Simulation summary

Crystal  Case  Theory  Remark  Result
mono-H-terminated Si(100)-(2×1) (one H bonded to each dimer atom)  etch step (*Si)SiF3 + HF(g) + HF(g) → *SiH + HF(g) + SiF4(g) (HF breaking the last Si-Si back bond, with a second HF as the proton's relay; once the site has reacted with 2 HF), 1.18 nm² surface cell  RPBE//r²SCAN+rVV10  r2SCAN+rVV10 missed its lab check on barriers  intrinsic activation energy (relative to the adsorbed reactant) 1.83 eV; transition-state energy vs. reactants at infinite separation 1.69 eV; reverse reaction barrier with an intermediate as the initial state 3.31 eV
hydroxylated α-cristobalite SiO<sub>2</sub>(101) with 4.9 single silanols per nm²  reaction O-Ru(C5H5)(CO)2* + H2O → O-Ru(OH)(CO)2* + CpH (co-reactant's ligand exchange; following O-H* + RuCpEt(CO)2 → O-Ru(C5H5)(CO)2* + C2H6; the grafted Ru is bonded to one O of the surface), 1.63 nm² surface cell  HSE06-D3(BJ)//r²SCAN+rVV10  r2SCAN+rVV10 missed its lab check on barriers  activation barrier from the adsorbed state 1.94 eV; saddle-point energy relative to the separated reactants 1.28 eV; reverse activation barrier measured from the adsorbed final state 0.43 eV; max(E<sub>j</sub> − E<sub>i</sub>) over all states i and later states j of the reaction path, including the desorbed state 3.13 eV